crystal & space group & system & theory & remark & result & observed \\
\hline
nickel zirconium germanide Ni2Zr2Ge3 & Cmcm & (010)-oriented surface, 8.5 Å thick film & HISS & - & work function 4.35 eV & - \\
LaCo2Ga5 intermetallic & Immm & (100)-oriented surface, 4.0 Å thick film & LDA & - & calculated band gap 0.00 eV & - \\
Pb6S2Se3Te & Pm & Ag_Pb center (site 5 of 6), sublattice concentration 1/12 & MS2 & doubtful: it includes the strain energy of another functional's geometry & substitution energy 1.65 eV & - \\
2H-MoSe2 & - & Hf_Mo center, sublattice concentration 1/8 & GFN1-xTB (tight binding) & doubtful: it relaxed to a cell whose proportions differ from the given one's by over 8% & calculated widest gap near the Fermi level 0.443 eV; calculated gap between filled and empty levels 0.040 eV & undoped MoSe2 (P63/mmc): band gap = 1.1 eV (indirect) \\
Sc4PdNi2Cu intermetallic & R-3m & Cd_Pd center, sublattice concentration 1/4 & r2SCAN & - & lattice constant a 4.556 Å; lattice constant c 22.35 Å; mean distance from the doped site to its 8 nearest neighbours 2.878 Å; change in volume per atom 1.318 % & - \\
Ti5RhPd4 intermetallic & P4/mmm & Sc_Ti center (site 1 of 3), sublattice concentration 1/20 & MACE-MPA-0 (machine-learned potential) & - & substitution energy -0.28 eV & - \\
tetragonal BaO2 & I4/mmm & (100) surface, 9.4 Å film & HSE06 & - & calculated smallest direct gap 2.801 eV & - \\
NiPdCu4Zn6 intermetallic & I4/mmm & - & LDA & - & density of states within about 0.4 eV of the Fermi level 0.312 states/eV per atom & - \\